[DFT-PBEsol] uncovered (110) face of tungsten, band of the Mo-F stretch of F bonded to Mo (one mode per cell) at the reacting site after the step MoF6 → MoF5* + F*, A_cell = 1.1 nm² (remark: the product may have lower forms): mean length of the stretching bonds = 1.900 Å
[PBEsol ΔSCF on r2SCAN+rVV10 geometries] hydroxylated m-HfO2(-111) surface with terminal OH, bridging OH and H2O coverages of 2.3, 2.3 and 2.3 nm⁻², O atom (in C5H7O2; bonded to C; accepting 3 H bonds from O) of reacted acetylacetone (enol) (split into C5H7O2 (on Hf) and H (on O)), coverage 0.76 × 10¹⁴ cm⁻² (remark: not checked against measurements; other products may be lower): core-level O 1s binding-energy shift (relative to O bonded to C in gaseous Hacac) = -1.02 eV